Simulation summary

crystal  case  functional  remark  segregation energy from its most stable site in bulk Mo (negative if bound) (most stable site) [eV]
Cl at the Σ13 (510)[001] symmetric tilt grain boundary in bcc Mo  1.32 solute atoms per nm²  RPBE  the same calculation in r2SCAN missed its lab check  -2.27